Calculations on the (010) facet of SnGe₄C in Cm (3.8 Å film) with r²SCAN yield an E_surf of 0.67 J/m^2. With r²SCAN, we obtain for the (112̄0) facet of Cd₂Zn₃Se₅ in R3m (4.1 Å film) an E_surf of 0.30 J/m^2. With r²SCAN, we obtain for the (001) facet of γ-MnO₂ in C2/m (6.0 Å film) (remark: not the ground state) an E_surf of 0.97 J/m^2. Calculations on the (110) surface of AgInHfS3 in Cmcm (7.0 Å film) with BLYP (remark: doubtful: it includes the strain energy of another functional's geometry) yield an E_surf of 0.27 J/m^2. With r²SCAN, we obtain for the (112̄0) facet of AgCu in R3̄m (4.1 Å film) an E_surf of 1.24 J/m^2. With PET-OMat-S (machine-learned potential), we obtain for the (101̄0) facet of FeNiGe in P6₃/mmc (10.4 Å film) (remark: not the ground state) an E_surf of 1.43 J/m^2. Calculations on the (010) facet of CdZn₃S₃Te in Cm (4.0 Å film) with HSE06 yield an E_surf of 0.16 J/m^2. Calculations on the (112̄0) facet of YAuSi in P6̄m2 (10.7 Å film) with HSE06 (remark: doubtful: it includes the strain energy of another functional's geometry) yield an E_surf of 1.50 J/m^2. With HSE06, we obtain for the (112̄0) facet of LaNiCu₂ in R3m (4.1 Å film) (remark: doubtful: it includes the strain energy of another functional's geometry) an E_surf of 1.18 J/m^2. With PBEsol, we obtain for the (100) facet of Hf₃Sb in I4̄ (11.1 Å film) an E_surf of 1.82 J/m^2. Calculations on the (100) facet of BaAgF₅ in P1̄ (8.3 Å film) with PBEsol yield an E_surf of 0.33 J/m^2. Calculations on the (11-20) surface of SrLaAsS in R3m (8.6 Å film) with SCAN+rVV10 (remark: doubtful: it includes the strain energy of another functional's geometry) yield an E_surf of 1.06 J/m^2. With MACE-MPA-0 (machine-learned potential), we obtain for the (10-10) surface of Zr6Al2P in P-62m (6.5 Å film) an E_surf of 1.67 J/m^2. With PET-OMAD-S (machine-learned potential), we obtain for the (100) facet of InGa₄As₄Sb in Imm2 (8.3 Å film) an E_surf of 0.56 J/m^2. Calculations on the (110) facet of La₂InGa in P4/mmm (10.7 Å film) with r²SCAN yield an E_surf of 0.86 J/m^2. Calculations on the (010) surface of Sc4ZrN5 in Immm (4.5 Å film) with PBEsol yield an E_surf of 1.50 J/m^2. Calculations on the (100) facet of YSc₂N₃ in Pmmn (4.9 Å film) with r2SCAN+SOC (remark: doubtful: it includes the strain energy of another functional's geometry) yield an E_surf of 3.06 J/m^2. Calculations on the (111) facet of CoPt₃ in Pm3̄m (6.6 Å film) with PBEsol yield an E_surf of 1.97 J/m^2. With vdW-DF-cx, we obtain for the (110) facet of TiMo₂Al in F4̄3m (4.4 Å film) (remark: doubtful: it includes the strain energy of another functional's geometry) an E_surf of 2.53 J/m^2. Calculations on the (100) facet of Mn₃Co in I4/mmm (8.7 Å film) with MEAM (force field) yield an E_surf of 1.70 J/m^2. With PBEsol, we obtain for the (0001) facet of Nb₃Se₄ in P6₃/m (5.1 Å film) an E_surf of 1.09 J/m^2. Calculations on the (010) facet of Nb₂WMo₃ in Cmmm (20.2 Å film) with HSE06 (remark: doubtful: it includes the strain energy of another functional's geometry) yield an E_surf of 3.15 J/m^2. With BEEF-vdW, we obtain for the (112̄0) facet of Zr₂NiAsP in P6₃/mmc (3.8 Å film) (remark: doubtful: it includes the strain energy of another functional's geometry) an E_surf of 1.58 J/m^2. With r²SCAN, we obtain for the (010) facet of Rb₄NiO₄ in C2/m (12.7 Å film) an E_surf of 0.62 J/m^2. With MACE-MPA-0 (machine-learned potential), we obtain for the (100) surface of Cs2CuAuCl6 in I4/mmm (14.2 Å film) an E_surf of 0.10 J/m^2. With PET-OMat-S (machine-learned potential), we obtain for the (100) facet of Ca₄Zn₃In in I4/mmm (10.4 Å film) an E_surf of 0.55 J/m^2. Calculations on the (001) facet of ZrTa₈Nb₂ in C2/m (7.1 Å film) with r²SCAN yield an E_surf of 2.72 J/m^2. With PBEsol, we obtain for the (100) surface of Ta2AlO6 in P42/mnm (4.6 Å film) an E_surf of 1.29 J/m^2. Calculations on the (001) facet of KICl₂ in C2/c (8.7 Å film) with r2SCAN+D3(BJ)-ATM+SOC yield an E_surf of 0.13 J/m^2. Calculations on the (010) facet of GaAl₃P₂Sb₂ in Cm (6.2 Å film) with HSE06 yield an E_surf of 0.72 J/m^2. With r²SCAN, we obtain for the (110) facet of Ti₈Ta in I4/mmm (12.2 Å film) an E_surf of 1.77 J/m^2. Calculations on the (112̄0) facet of AgAlSe₂ in P3m1 (7.4 Å film) with r²SCAN yield an E_surf of -0.02 J/m^2.